First-principles data

## (001)-oriented ferroelectric PbTiO3 film (P4mm) sandwiched between short-circuited iridium-terminated IrAl(001) electrodes, 17-cation-layer film, TiO2 termination, CsCl-structured IrAl strained to the film lattice, abrupt monodomain model, polarization pointing from the first layer to the last
r2SCAN+rVV10 results
remark: not checked against measurements; the electrode is strained by up to 8.3%
mean cation Bader charge in cation plane 13: 2.30 e
mean cation Bader charge in cation plane 14: 1.43 e
mean cation Bader charge in cation plane 15: 2.29 e
mean cation Bader charge in cation plane 16: 1.43 e
mean cation Bader charge in cation plane 17: 2.03 e

## MFM capacitor at 0 V (ferroelectric: tetragonal P4mm BaTiO3 (001), both electrodes: Au (001)), 16 cation planes thick, ending in TiO2 below and BaO above, fcc Au strained to fit the film, abrupt single-domain model, polarized toward the top interface, reached by spontaneous reversal from the opposite polarity, planes counted from the interface that the polarization points away from
r2SCAN+rVV10 results
remark: not checked against measurements
mean cation Bader charge in cation plane 13: 2.29 e
mean cation Bader charge in cation plane 14: 1.57 e
mean cation Bader charge in cation plane 15: 2.28 e
mean cation Bader charge in cation plane 16: 1.56 e

## (001)-oriented ferroelectric KNbO3 film (P4mm) sandwiched between short-circuited iridium-terminated IrAl(001) electrodes, 17-cation-layer film, KO termination, CsCl-structured IrAl strained to the film lattice, abrupt monodomain model, polarization pointing from the first layer to the last
r2SCAN+rVV10 results
remark: not checked against measurements; the electrode is strained by up to 6.1%
mean cation Bader charge in cation plane 13: 0.83 e
mean cation Bader charge in cation plane 14: 2.86 e
mean cation Bader charge in cation plane 15: 0.83 e
mean cation Bader charge in cation plane 16: 2.80 e
mean cation Bader charge in cation plane 17: 0.78 e

## a shorted capacitor of tetragonal (P4mm) KNbO3 (001) between VN(001) electrodes, 17 cation planes thick, ending in NbO2, rock-salt VN strained to fit the film, abrupt single-domain model, planes counted from the interface that the polarization points away from
r2SCAN+rVV10 results
remark: not checked against measurements
mean cation Bader charge in cation plane 13: 2.84 e
mean cation Bader charge in cation plane 14: 0.83 e
mean cation Bader charge in cation plane 15: 2.83 e
mean cation Bader charge in cation plane 16: 0.83 e
mean cation Bader charge in cation plane 17: 2.44 e

## a shorted capacitor of tetragonal (P4mm) BaTiO3 (001) between Rh(001) electrodes, 16 cation planes thick, ending in TiO2 below and BaO above, fcc Rh strained to fit the film, abrupt single-domain model, polarized toward the top interface, reached by spontaneous reversal from the opposite polarity, planes counted from the interface that the polarization points away from
r2SCAN+rVV10 results
remark: not checked against measurements
mean cation Bader charge in cation plane 13: 2.28 e
mean cation Bader charge in cation plane 14: 1.57 e
mean cation Bader charge in cation plane 15: 2.27 e
mean cation Bader charge in cation plane 16: 1.52 e

## FE KNbO3 (tetragonal, P4mm, (001) orientation) contacted on both sides by TiC(001) electrodes shorted together, 16 cation planes thick, ending in NbO2 below and KO above, rock-salt TiC strained to fit the film, abrupt single-domain model, polarized toward the top interface, planes counted from the interface that the polarization points away from
r2SCAN+rVV10 results
remark: not checked against measurements; the electrode is strained by up to 8.1%
mean cation Bader charge in cation plane 13: 2.85 e
mean cation Bader charge in cation plane 14: 0.83 e
mean cation Bader charge in cation plane 15: 2.83 e
mean cation Bader charge in cation plane 16: 0.80 e

## a shorted capacitor of tetragonal (P4mm) PbTiO3 (001) between Pt(001) electrodes, 17 cation planes thick, ending in PbO, fcc Pt strained to fit the film, abrupt single-domain model, with Sr in place of all the outermost cations at its top interface, polarized away from the top interface, planes counted from the interface that the polarization points away from
r2SCAN+rVV10 results
remark: not checked against measurements
mean cation Bader charge in cation plane 13: 1.43 e
mean cation Bader charge in cation plane 14: 2.29 e
mean cation Bader charge in cation plane 15: 1.43 e
mean cation Bader charge in cation plane 16: 2.29 e
mean cation Bader charge in cation plane 17: 1.18 e

## FE BaTiO3 (tetragonal, P4mm, (001) orientation) contacted on both sides by TiC(001) electrodes shorted together, 17 cation planes thick, ending in BaO, rock-salt TiC strained to fit the film, abrupt single-domain model, planes counted from the interface that the polarization points away from
r2SCAN+rVV10 results
remark: not checked against measurements; the electrode is strained by up to 8.2%
mean cation Bader charge in cation plane 13: 1.56 e
mean cation Bader charge in cation plane 14: 2.28 e
mean cation Bader charge in cation plane 15: 1.56 e
mean cation Bader charge in cation plane 16: 2.27 e
mean cation Bader charge in cation plane 17: 1.53 e

## a shorted capacitor of tetragonal (P4mm) KNbO3 (001) between SrO-ended SrRuO3(001) electrodes, 17 cation planes thick, ending in NbO2, cubic perovskite SrRuO3 strained to fit the film, abrupt single-domain model, planes counted from the interface that the polarization points away from
r2SCAN+rVV10 results
remark: not checked against measurements
mean cation Bader charge in cation plane 13: 2.85 e
mean cation Bader charge in cation plane 14: 0.83 e
mean cation Bader charge in cation plane 15: 2.84 e
mean cation Bader charge in cation plane 16: 0.83 e
mean cation Bader charge in cation plane 17: 2.80 e

## SrMoO3/t-BaTiO3 (P4mm)/SrMoO3 (001) junction with SrO-terminated electrodes at zero bias (short circuit), 17 cation planes thick, ending in TiO2, cubic perovskite SrMoO3 strained to fit the film, abrupt single-domain model, planes counted from the interface that the polarization points away from
r2SCAN+rVV10 results
remark: not checked against measurements
mean cation Bader charge in cation plane 13: 2.29 e
mean cation Bader charge in cation plane 14: 1.56 e
mean cation Bader charge in cation plane 15: 2.28 e
mean cation Bader charge in cation plane 16: 1.56 e
mean cation Bader charge in cation plane 17: 2.26 e

## a shorted capacitor of tetragonal (P4mm) PbTiO3 (001) between Pd(001) electrodes, 17 cation planes thick, ending in PbO, fcc Pd strained to fit the film, abrupt single-domain model, planes counted from the interface that the polarization points away from
r2SCAN+rVV10 results
remark: not checked against measurements
mean cation Bader charge in cation plane 13: 1.43 e
mean cation Bader charge in cation plane 14: 2.30 e
mean cation Bader charge in cation plane 15: 1.43 e
mean cation Bader charge in cation plane 16: 2.29 e
mean cation Bader charge in cation plane 17: 1.13 e

## SrRuO3/t-PbTiO3 (P4mm)/SrRuO3 (001) junction with SrO-terminated electrodes at zero bias (short circuit), 17 cation planes thick, ending in TiO2, cubic perovskite SrRuO3 strained to fit the film, abrupt single-domain model, with Sn in place of all the outermost cations at its top interface, polarized away from the top interface, planes counted from the interface that the polarization points away from
r2SCAN+rVV10 results
remark: not checked against measurements
mean cation Bader charge in cation plane 13: 2.31 e
mean cation Bader charge in cation plane 14: 1.44 e
mean cation Bader charge in cation plane 15: 2.31 e
mean cation Bader charge in cation plane 16: 1.43 e
mean cation Bader charge in cation plane 17: 2.28 e

## SrRuO3/t-BaTiO3 (P4mm)/SrRuO3 (001) junction with RuO2-terminated electrodes at zero bias (short circuit), thickness 17 cation planes, terminated by BaO, in-plane biaxial strain -1%, SrRuO3 in the cubic perovskite structure strained to match the ferroelectric, abrupt junctions, single-domain state, plane 1 at the interface that P points away from
r2SCAN+rVV10 results
remark: not checked against measurements
mean cation Bader charge in cation plane 13: 1.56 e
mean cation Bader charge in cation plane 14: 2.30 e
mean cation Bader charge in cation plane 15: 1.56 e
mean cation Bader charge in cation plane 16: 2.28 e
mean cation Bader charge in cation plane 17: 1.56 e

## FE PbTiO3 (tetragonal, P4mm, (001) orientation) contacted on both sides by TiN(001) electrodes shorted together, 17 cation planes thick, ending in PbO, rock-salt TiN strained to fit the film, abrupt single-domain model, planes counted from the interface that the polarization points away from
r2SCAN+rVV10 results
remark: not checked against measurements; the electrode is strained by up to 8.1%
mean cation Bader charge in cation plane 13: 1.43 e
mean cation Bader charge in cation plane 14: 2.28 e
mean cation Bader charge in cation plane 15: 1.42 e
mean cation Bader charge in cation plane 16: 2.26 e
mean cation Bader charge in cation plane 17: 1.03 e

## MFM capacitor at 0 V (ferroelectric: tetragonal P4mm BaTiO3 (001), both electrodes: Ir (001)), 16 cation planes thick, ending in TiO2 below and BaO above, fcc Ir strained to fit the film, abrupt single-domain model, polarized away from the top interface, planes counted from the interface that the polarization points away from
r2SCAN+rVV10 results
remark: not checked against measurements
mean cation Bader charge in cation plane 13: 1.56 e
mean cation Bader charge in cation plane 14: 2.28 e
mean cation Bader charge in cation plane 15: 1.57 e
mean cation Bader charge in cation plane 16: 2.05 e

## (001)-oriented ferroelectric BaTiO3 film (P4mm) sandwiched between short-circuited cobalt-terminated CoAl(001) electrodes, 16 cation planes thick, ending in TiO2 below and BaO above, CsCl-type CoAl strained to fit the film, abrupt single-domain model, polarized toward the top interface, planes counted from the interface that the polarization points away from
r2SCAN+rVV10 results
remark: not checked against measurements
mean cation Bader charge in cation plane 13: 2.30 e
mean cation Bader charge in cation plane 14: 1.56 e
mean cation Bader charge in cation plane 15: 2.26 e
mean cation Bader charge in cation plane 16: 1.39 e

## MFM capacitor at 0 V (ferroelectric: tetragonal P4mm BaTiO3 (001), both electrodes: Pt (001)), 25 cation planes thick, ending in TiO2, fcc Pt strained to fit the film, abrupt single-domain model, planes counted from the interface that the polarization points away from
r2SCAN+rVV10 results
remark: not checked against measurements
mean cation Bader charge in cation plane 13: 2.29 e
mean cation Bader charge in cation plane 14: 1.56 e
mean cation Bader charge in cation plane 15: 2.29 e
mean cation Bader charge in cation plane 16: 1.56 e
mean cation Bader charge in cation plane 17: 2.29 e
mean cation Bader charge in cation plane 18: 1.56 e